the reaction SiH2I2* → SiH2I* + I* on Si-terminated tetragonal MoSi2(112) precovered with 2.4 (CH3)3CN per nm², 1.65 nm² cell; RPBE//rev-vdW-DF2 (remark: the reactant is unbound in this method, so this means little); Ea from the adsorbed reactant 1.50 eV
α-GaN, Ga-site Cd paired with Ga-site In, charge 0, spin 1/2, about Cs symmetry, nucleus: Ga with 4 N at 1.93 to 1.95 Å, 1.94 Å from the atom with the most spin; DD-PBE0 on HSE06 geometries; CQ(⁶⁹Ga) 11.5 MHz; site spin magnetisation (Voronoi-cell integration) -0.007 electrons
clean rutile TiO2(110) surface, ligand transfer O* + PCl3 → O-PCl2* + Cl*, which hands Cl to a top Ti atom (originally bonded to 5 O), simulation cell with a 1.15 nm² cross-section parallel to the surface; RPBE//r²SCAN+rVV10 (remark: not checked against measurements; a higher saddle may lie on the way; a lower path may exist; a spin crossing wasn't calculated; its electronic state is in doubt; other bonds change too; sensitive to the slab's thickness; the saddle covers only a later part of the step; the saddle covers only part of the step); transition-state energy relative to the final state, ETS − EFS 0.60 eV
reaction in water in which H2O2, acting with NH3, oxidizes the Ge–Si bond of Ge(SiH3)2(OH)-SiH3 (a molecular model of SiGe), 3 extra explicit H2O, preassociated etchant at 1 mol/L, multistep oxidation; ωB97M-V/SMD//B3LYP-D4 (remark: this method missed its lab check); ΔG(separated reactants → reactant complex) at 25 °C 17.5 kJ/mol; G(TS1) − G(separated reactants) for Si–O bond formation with H transfer at 25 °C 49.3 kJ/mol; Gibbs energy change on forming the intermediate (bond not yet broken) from the isolated reactants at 25 °C 41.4 kJ/mol; Gibbs energy of the second transition state relative to the separated reactants (Ge-O forms, Ge-Si breaks and O-O breaks, 25 °C) 55.8 kJ/mol; free energy of the product complex with respect to the isolated reactants at 25 °C -413.7 kJ/mol